ScZnInO4 (R3m, rhombohedral), -2.4% uniaxial strain parallel to [11-20]
functional: PBEsol
lowest optical-branch frequency at the BZ center (negative for an imaginary mode): 78.16 cm⁻¹

Co3Ag (I4/mmm), spins ferromagnetic
functional: PBEsol
DOS within ~0.4 eV of E_F: 1.248 states/eV per atom
spin polarization P close to the Fermi level: -75.32 %
max. atomic spin moment m_s: 1.790 μ_B

monoclinic hafnium oxide (P2_1/c, monoclinic), +1.8% shear, axes [001] and [010]
functional: optB88-vdW
CBM effective mass: 1.49 m₀

Zn2Fe2Ta2O9 (C2)
functional: PBE+U
max. atomic spin moment m_s: 3.750 μ_B